Simulation summary

We ran RPBE//rev-vdW-DF2 on Mo(s) formation from Mo(CH2CHCH2)4(g) and 24 N2O(g) with 12 CO2(g), 10 H2(g) and 24 N2(g) as by-products (remark: this method missed its lab check, putting depositions too far uphill) and found that its reaction energy without zero-point or thermal corrections is -57.41 eV, its Gibbs free energy of reaction at 200 °C and 1 bar partial pressure of each gas is -74.28 eV, its Gibbs free energy of reaction at 300 °C and 1 bar partial pressure of each gas is -77.20 eV and its Gibbs free energy of reaction at 400 °C and 1 bar partial pressure of each gas is -80.19 eV.